First-principles data

* Ti4GeSb2 [I4/mcm]: r2SCAN dNN(Ge–Ge) 2.49 angstrom, shortest Ti–Ge distance 2.64 angstrom, shortest Ti–Sb distance 2.80 angstrom
* Ga5As3Te3 [Pmm2]: r2SCAN+rVV10 bulk-to-shear modulus ratio 1.60, longitudinal elastic wave velocity (vl) 4.17 km/s, transverse elastic wave velocity vt 2.44 km/s, mean sound speed 2.70 km/s, Debye characteristic temperature 271 K, lower limit of lattice thermal conductivity 0.57 W/(m K)
* lanthanum copper scandium sulfide La2CuScS5 [Pnma]: r2SCAN C11 132 GPa, C12 53.1 GPa, C13 53.9 GPa, C22 168 GPa, C23 58.2 GPa, C33 123 GPa
* TlYGeCl6 [P312]: r2SCAN+rVV10 energy separation ΔE to the next valence band 1.16 eV
* V2Si2O7 [P-1]: r2SCAN+U magnetization M 0.00 μ_B/atom
* Ag2CdSnSe3S [Cm]: r2SCAN+rVV10 electric field gradient Vzz at S 10.7 ×10²¹ V/m², quadrupole asymmetry parameter for sulfur 0.42, S NQCC (absolute value) 18.0 MHz, max. NQR freq. (S) 9.25 MHz
* NaRh(CO3)2 [R-3]: r2SCAN shifted to the HSE06 gap n(E ⊥ c) at 589 nm 2.14, refractive index nc at 589 nm 1.73
* silver mercury tin selenide Ag2HgSnSe4 [Pmn21]: HSE06 calculated smallest valence-to-conduction band separation at the same k-point 0.43 eV, calculated band-gap energy (incl. SOC) 0.38 eV, calculated min. direct gap (incl. SOC) 0.38 eV